First-principles data

When the (310) face of cubic La4GeSe3 (Pm-3m) is calculated with r2SCAN+rVV10, the E_surf is 0.99 J m⁻². When the (11-20) face of rhombohedral Fe4CoAlSi4 (R3m) is calculated with r²SCAN, the E_surf is 1.83 J m⁻². We ran r²SCAN on the (100) face of monoclinic Ga8Sn2O15 (C2/c) (remark: perhaps lowered by a distortion) and found that its E_surf is 0.21 J m⁻². When the (210) surface of Zr4Pt2N (Fd-3m) is calculated with r²SCAN, the E_surf is 2.20 J m⁻². We ran r2SCAN+rVV10 on the (11-2) face of monoclinic (NO)F·3HF (Cc) and found that its E_surf is 0.25 J m⁻². We ran r²SCAN on the (10-11) face of rhombohedral KYTe2 (R-3m) and found that its E_surf is 0.44 J m⁻². When the (10-11) face of hexagonal Nb2SnB (P6_3/mmc) is calculated with PBEsol, the E_surf is 2.21 J m⁻². When the (012) face of monoclinic Ca12Al8Sb15As (Pm) is calculated with r²SCAN, the E_surf is 0.58 J m⁻².